Computed values

Formula	Symmetry	Method	Bulk elastic modulus [GPa]
tetragonal TaCuLi2S4	P-42m, no. 111	r2SCAN	17